First-principles data

CeMgCl<sub>6</sub> (C2/m) by HSE06 hybrid DFT -> theoretical minimum direct band gap 2.80 eV, theoretical fundamental gap including spin–orbit effects 2.69 eV
ZrPtGe (F-43m) by HSE06 hybrid DFT -> theoretical minimum direct band gap 2.46 eV, theoretical fundamental gap including spin–orbit effects 1.43 eV, theoretical minimum direct band gap with spin-orbit coupling 2.42 eV
NdBO3 (P-1) by GW (G0W0@r2SCAN) (remark: 4f levels left out) -> theoretical minimum direct band gap 7.89 eV, QP weight at the VBM 0.79, QP weight at the CBM 0.85
NH4B3H8 (Cmcm) by HSE06 hybrid DFT -> theoretical minimum direct band gap 6.94 eV, theoretical fundamental gap including spin–orbit effects 6.76 eV
C<sub>6</sub>H<sub>8</sub>MnN<sub>8</sub>O<sub>4</sub> (Pnnm) by HSE06 hybrid DFT -> theoretical minimum direct band gap 3.50 eV
Na2PbMgF6 (R3) by HSE06 hybrid DFT -> theoretical minimum direct band gap 6.18 eV, theoretical fundamental gap including spin–orbit effects 5.75 eV, theoretical minimum direct band gap with spin-orbit coupling 5.78 eV
PmRhTe (F-43m) by HSE06 hybrid DFT (remark: 4f levels left out) -> theoretical minimum direct band gap 1.22 eV, theoretical fundamental gap including spin–orbit effects 1.14 eV, theoretical minimum direct band gap with spin-orbit coupling 1.16 eV
Sr<sub>3</sub>LaCo<sub>4</sub>O<sub>12</sub> (Pm) by HSE06 hybrid DFT -> theoretical minimum direct band gap 2.15 eV
C<sub>10</sub>H<sub>12</sub>N<sub>4</sub>O<sub>4</sub> (P2<sub>1</sub>) by HSE06 hybrid DFT -> theoretical minimum direct band gap 4.80 eV, theoretical fundamental gap including spin–orbit effects 4.76 eV
Fr<sub>2</sub>YbCl<sub>4</sub> (I4/mmm) by r2SCAN+rVV10 -> theoretical minimum direct band gap 0.34 eV, theoretical fundamental gap including spin–orbit effects 0.00 eV
K3ScCr2Se6 (C2/m) by HSE06 hybrid DFT -> theoretical minimum direct band gap 2.06 eV
C10H12CoNO7P (P-1) by HSE06 hybrid DFT -> theoretical minimum direct band gap 2.83 eV
SmLuS<sub>3</sub> (Cmcm) by HSE06 hybrid DFT (remark: 4f levels left out) -> theoretical minimum direct band gap 1.96 eV
C<sub>13</sub>H<sub>16</sub>N<sub>2</sub>O<sub>2</sub>S (P-1) by r2SCAN+rVV10 -> theoretical minimum direct band gap 2.51 eV
palladium(II) diphosphate (C2/m) by HSE06 hybrid DFT -> theoretical minimum direct band gap 2.77 eV, theoretical fundamental gap including spin–orbit effects 2.77 eV
TlH2I3 (C2/c) by r2SCAN+rVV10 -> theoretical minimum direct band gap 3.45 eV, theoretical fundamental gap including spin–orbit effects 2.69 eV